DFT results

| Formula | Symmetry | Case | Method | Remark | Softest optical mode frequency at q = 0 (negative if unstable) [cm^-1] |
|---|---|---|---|---|---|
| trigonal CaRh<sub>2</sub>S<sub>6</sub> | P-31m, trigonal | - | GGA-PBEsol | - | -104.5 |
| CaAg2 | P6/mmm | - | PET-OMat-S (machine-learned potential) | - | 53.98 |
| AgCuCoSn | Pmmm | +3% shear strain between [010] and [100] | GGA-PBEsol | - | 76.91 |
| monoclinic SrSnSb<sub>2</sub>O<sub>8</sub> | C2/m, monoclinic | - | SevenNet-l3i5 (machine-learned potential) | - | -34.55 |
| orthorhombic MoCoGe | Pnma, orthorhombic | - | SevenNet-l3i5 (machine-learned potential) | - | 85.81 |
| monoclinic Na<sub>2</sub>Te<sub>5</sub> | C2/m, monoclinic | - | PET-MAD-S 1.6 (machine-learned potential) | - | 14.42 |
| TlCuBrI | P3m1 | - | GGA-PBEsol | - | 19.37 |
| cubic UV<sub>2</sub> | Fd-3m, cubic | uniaxial [001] strain of +4.5% | HSE | - | 74.68 |
| monoclinic MgV<sub>2</sub>O<sub>2</sub>F<sub>8</sub> | C2/m, monoclinic | - | PET-OMAD-S+D3(BJ) (machine-learned potential) | - | 41.20 |
| tetragonal Co<sub>2</sub>PtFe<sub>4</sub> | I4mm, tetragonal | - | EAM (force field) | doubtful: it relaxed to a cell whose proportions differ from the given one's by over 8% | 99.09 |
| monoclinic Ni<sub>8</sub>Sn<sub>3</sub> | C2/m, monoclinic | - | SevenNet-0 (machine-learned potential) | - | 56.92 |
| crystalline borazine (BNH<sub>2</sub>) | - | external pressure of 1.5 GPa | HSE06+D3(BJ) | - | 59.50 |
| rhombohedral Sc<sub>2</sub>BiS | R-3m, rhombohedral | - | HSE | - | 139.5 |
| Sr3NbN3 | Cmcm | - | GGA-PBEsol | - | 24.23 |
| triclinic C<sub>7</sub>H<sub>10</sub>O<sub>5</sub> | P1, triclinic | external pressure of 4 GPa | r2SCAN+D3(BJ) | - | 105.2 |
| monoclinic AuBi<sub>2</sub>S<sub>3</sub>F | P2<sub>1</sub>/m, monoclinic | - | PET-MAD-S 1.6 (machine-learned potential) | - | 22.25 |